{"compound": "tetragonal LaAgMgAl4", "space_group": "P4/mmm", "system": "on the lattice of LaAgMgIn4", "method": "r2SCAN+rVV10", "density of states within about 0.2 eV of the Fermi level [states/eV per atom]": 0.459}
{"compound": "tetragonal SrAuCuSi2", "space_group": "I-4m2", "system": "+1.6% uniaxial strain along [001]", "method": "DFT-r2SCAN", "density of states within about 0.2 eV of the Fermi level [states/eV per atom]": 0.295, "energy relative to the unstrained cell [meV/atom]": 1.801, "uniaxial stress, positive in tension [GPa]": 2.005}
{"compound": "tetragonal HfZrBi", "space_group": "I4/mmm", "method": "DFT (LDA)", "density of states within about 0.2 eV of the Fermi level [states/eV per atom]": 0.808}
{"compound": "rhombohedral PdPt", "space_group": "R-3m", "method": "DFT-PBEsol", "density of states within about 0.2 eV of the Fermi level [states/eV per atom]": 1.920, "mean Fermi velocity [10⁵ m/s]": 3.377}